DFT results

* clean (100)-oriented TiN surface, reaction [C2H5O]* + Ru(PhEt)(Et-chd) → [C2H5O]Ru(PhEt)* + Et-chd (Ru(PhEt)(Et-chd) = (1-ethyl-1,4-cyclohexadiene)(ethylbenzene)ruthenium) at a full inhibitor layer of ethanol (bound by EtOH → C2H5O* + ½ H2; 6.7 per nm²), 1.78 nm² supercell: r2SCAN+rVV10 (remark: not checked against measurements; from a constrained structure, not a true saddle; its electronic state is in doubt) activation barrier (from the adsorbed state) 5.89 eV
* amorphous phase of In-Ga-Zn-O with 1:3:2 cation stoichiometry, In atom (bonded to 6 O; 2.79 Å from the defect) at interstitial H (charge +1; as a hydroxyl; nearest metals Zn at 2.4 Å, In at 2.5 Å, In at 2.8 Å, Ga at 2.9 Å and Zn at 2.9 Å): HSE06 on r2SCAN geometries (remark: such values missed their lab check, which had only other elements; a learned potential made the glass) quadrupole coupling C_Q of ¹¹⁵In -93 MHz